Simulation summary

crystal  symmetry  system  functional  remark  result
GeSi7  I-42m  -  GFN1-xTB (tight binding)  -  lowest ω$_{opt}$(Γ) (< 0 if imaginary) 107.0 cm⁻¹
ZrIrSi  Pnma, #62  -  r2SCAN+SOC  -  E$_{form}$ -1.2 eV atom⁻¹
MnPd3Ni4  I4/mmm  -  DFT (PBEsol)  -  lowest ω$_{opt}$(Γ) (< 0 if imaginary) 120.0 cm⁻¹
Mn$_2$CoPt$_2$Ni  P4mm, #99  -  HSE06 hybrid DFT  not the ground state; doubtful: the cell isn't fully relaxed  magnetic moment 2.2 μB/atom
PbIn2O4  R-3m  -  rev-vdW-DF2  -  average volume per atom 16 A^3/atom
RuBiO$_3$  Pm-3m, #221  -  N12  -  density of states within about 0.4 eV of the Fermi energy 0.830 states/eV per atom
Ti4SnSiC2  P-6m2  -  MACE-MPA-0 (machine-learned potential)  -  average volume per atom 14 A^3/atom
Sn$_3$Se$_3$S$_2$Te  Cm, #8  on the lattice of W3Se3S2Te  r2SCAN+D3(BJ)  -  average nearest-neighbour interatomic distance 2.531 angstrom; mean distance between the tin site and the 6 closest atoms 2.783 angstrom
In$_4$AlN$_3$As$_2$  Cm, #8  -2% uniaxial strain along [010]  r2SCAN meta-GGA  -  lattice parameter along the a axis 12.43 angstrom; lattice constant b 3.643 angstrom; unit-cell edge length c 9.437 angstrom; density 6.123 g/cm3; average nearest-neighbour interatomic distance 2.168 angstrom; shortest center-to-vertex distance in the Al coordination polyhedron 1.877 angstrom
C$_6$H$_9$N$_3$S$_2$  P2$_1$, #4  +3% biaxial strain in the (001) plane, other dimensions held  DD-r2SCANH  -  calculated lowest direct band-gap energy E$_{dir}$ 4.328 eV
Si$_5$Ge$_3$C$_2$  Cm, #8  at 9 GPa  r2SCAN meta-GGA  -  maximum first-shell bond length around silicon 2.304 angstrom; ΔV/V -6.752 %
Rb$_2$Au$_6$SnPb  R3m, #160  -  LAK  doubtful: so small a gap may close between the k-points  median optical transition energy E$_{med}$ 1.158 eV